GaAs/Al0.8125Ga0.1875As0.625P0.375 interface, (001) orientation, at the in-plane lattice constant of GaAs | HSE06 + spin-orbit coupling | electron barrier from the first layer into the second 0.0163 eV | hole barrier from the first layer into the second 0.601 eV | calculated first layer's gap 1.30 eV | calculated second layer's gap 1.92 eV